Calculated properties

With PET-OMat-S+D3(BJ) (machine-learned potential), we obtain for In₆Ga₂Se₅S₃ in No. 6 (-2.4% biaxial strain in the (001) plane) a strain-induced change in total energy of 9.030 meV per atom and a mean in-plane stress (negative in compression) of -2.297 GPa.

Calculations on cubic InP in No. 216 (-1.5% uniaxial strain along [110]) with LDA yield a strain-induced change in total energy of 1.661 meV per atom and an axial stress under uniaxial loading (tensile positive) of -1.436 GPa.

With CHGNet 0.3.0 (machine-learned potential), we obtain for TiBiFe₂O₆ in No. 146 (+2% biaxial strain in the (0001) plane) a strain-induced change in total energy of 6.084 meV per atom and a mean in-plane stress (negative in compression) of 4.012 GPa.

Calculations on In₃AlN₄ in No. 12 (+2% uniaxial strain along [010]) with PET-MAD-S 1.6+D3(BJ) (machine-learned potential) yield a strain-induced change in total energy of 4.418 meV per atom and an axial stress under uniaxial loading (tensile positive) of 5.990 GPa.

With PET-OMat-S (machine-learned potential), we obtain for CrGa4 in C2/m (+2% biaxial strain in the (001) plane, other dimensions held) (remark: doubtful: it relaxed to a cell whose proportions differ from the given one's by over 8%) a strain-induced change in total energy of 7.188 meV per atom and a mean in-plane stress (negative in compression) of 3.009 GPa.

Calculations on Hf₂TaNb₂C₅ in No. 12 (+2.25% shear strain between [100] and [010]) with PET-OMat-S (machine-learned potential) yield a strain-induced change in total energy of 4.024 meV per atom and a τ_shear of 4.876 GPa.

With PBEsol, we obtain for HfTi3Si4 in Pmmm (+1% biaxial strain in the (010) plane) (remark: doubtful) a strain-induced change in total energy of 2.051 meV per atom.

With PET-MAD-S 1.6 (machine-learned potential), we obtain for TaNbMoSi₆ in No. 3 (-1% uniaxial strain along [001]) a strain-induced change in total energy of 1.410 meV per atom and an axial stress under uniaxial loading (tensile positive) of -3.355 GPa.

With PET-OMat-S (machine-learned potential), we obtain for RuCo₂Ni₂Si₁₀ in No. 160 (+3.6% biaxial strain in the (0001) plane) a strain-induced change in total energy of 21.77 meV per atom and a mean in-plane stress (negative in compression) of 7.344 GPa.

Calculations on LaNdH₆ in No. 166 (-3% uniaxial strain along [11-20], other dimensions held) with PET-OMat-S (machine-learned potential) yield a strain-induced change in total energy of 4.871 meV per atom and an axial stress under uniaxial loading (tensile positive) of -5.093 GPa.

Calculations on 3R-MoS2 in R3m (+2% uniaxial strain along [0001], other dimensions held) with PBE+D3(BJ) yield a strain-induced change in total energy of 0.821 meV per atom and an axial stress under uniaxial loading (tensile positive) of 0.979 GPa.

Calculations on SnSi₅Ge₆ in No. 25 (-0.75% uniaxial strain along [010]) with PBEsol yield a strain-induced change in total energy of 0.513 meV per atom and an axial stress under uniaxial loading (tensile positive) of -0.975 GPa.

With PBEsol, we obtain for Al₃As₂Sb in No. 44 (+2.4% uniaxial strain along [100]) a strain-induced change in total energy of 3.979 meV per atom and an axial stress under uniaxial loading (tensile positive) of 2.134 GPa.

Calculations on 3C-SiC (-2% biaxial strain in the (001) plane) with PBEsol yield a strain-induced change in total energy of 11.66 meV per atom and a mean in-plane stress (negative in compression) of -9.215 GPa.

With r²SCAN+rVV10, we obtain for HfS₃ in No. 11 (+4.5% biaxial strain in the (001) plane, other dimensions held) a strain-induced change in total energy of 38.84 meV per atom and a mean in-plane stress (negative in compression) of 6.258 GPa.

With SevenNet-l3i5 (machine-learned potential), we obtain for GaAlO3 in Cm (+1% biaxial strain in the (001) plane, other dimensions held) a strain-induced change in total energy of 2.527 meV per atom and a mean in-plane stress (negative in compression) of 3.867 GPa.

With MACE-MPA-0+D3(BJ) (machine-learned potential), we obtain for 2H-WSe₂ (+1% biaxial strain in the (0001) plane, other dimensions held) a strain-induced change in total energy of 2.821 meV per atom and a mean in-plane stress (negative in compression) of 2.133 GPa.

With MACE-MPA-0 (machine-learned potential), we obtain for PdAg5Sn2 in Pmm2 (+3% biaxial strain in the (100) plane) a strain-induced change in total energy of 9.120 meV per atom and a mean in-plane stress (negative in compression) of 2.428 GPa.

Calculations on a two-dimensional crystal of WSSe (+1.5% biaxial strain in its plane) with Stillinger-Weber (force field) yield a strain-induced change in total energy of 6.197 meV per atom and a mean normal membrane stress (tension positive) of 2.143 N/m.

With GFN1-xTB (tight binding), we obtain for W4S7Se in P3m1 (+1.6% biaxial strain in the (0001) plane) a strain-induced change in total energy of 6.264 meV per atom and a mean in-plane stress (negative in compression) of 3.534 GPa.

With PET-OMat-S (machine-learned potential), we obtain for Sn₂HfGeN₄ in No. 8 (+0.75% uniaxial strain along [100]) a strain-induced change in total energy of 0.378 meV per atom and an axial stress under uniaxial loading (tensile positive) of 1.034 GPa.

With EAM (force field), we obtain for MgPb in No. 51 (-1% uniaxial strain along [010]) (remark: doubtful: it relaxed to a cell whose proportions differ from the given one's by over 8%) a strain-induced change in total energy of 0.297 meV per atom and an axial stress under uniaxial loading (tensile positive) of -0.381 GPa.

Calculations on Bi₃SbSeTe₅ in No. 8 (+2% biaxial strain in the (100) plane, other dimensions held) with PET-OMat-S+D3(BJ) (machine-learned potential) yield a strain-induced change in total energy of 6.611 meV per atom and a mean in-plane stress (negative in compression) of 1.573 GPa.

With PET-OMat-S (machine-learned potential), we obtain for TiV2NbSi8 in Pmm2 (+1% biaxial strain in the (001) plane) a strain-induced change in total energy of 2.705 meV per atom and a mean in-plane stress (negative in compression) of 3.066 GPa.